With sX-LDA, we obtain for Hg2Cd3S4Se (I-4m2) a theoretical smallest valence-to-conduction band gap at the same k-point of 0.936 eV.

With M08-SO, we obtain for Sc6S2Se2Te5 (C2/m, No. 12) (under an applied pressure of 1.5 GPa) a theoretical smallest valence-to-conduction band gap at the same k-point of 3.600 eV.

Calculations on AuLaTe2 (Pnnm, No. 58) with DD-RSH-CAM yield a theoretical smallest valence-to-conduction band gap at the same k-point of 2.273 eV.

Calculations on C20H14N4 (P-1, No. 2) (under an applied pressure of 6 GPa) with HSE06+D3 yield a theoretical smallest valence-to-conduction band gap at the same k-point of 2.580 eV.

Calculations on Ag2YNaCl6 (R3, No. 146) (under an applied pressure of 6 GPa) with DD-RSH-CAM yield a theoretical smallest valence-to-conduction band gap at the same k-point of 6.123 eV.

With RS-DDH, we obtain for KRb5Ag2Br4 (C2/m) a theoretical smallest valence-to-conduction band gap at the same k-point of 3.313 eV.

With HSE06+D3(BJ), we obtain for WMoSSe3 (C2/m) a theoretical smallest valence-to-conduction band gap at the same k-point of 1.803 eV.

Calculations on PtHf3Se8 (P1, No. 1) ((001) plane strained biaxially by -1%) with M06-SX yield a theoretical smallest valence-to-conduction band gap at the same k-point of 1.381 eV.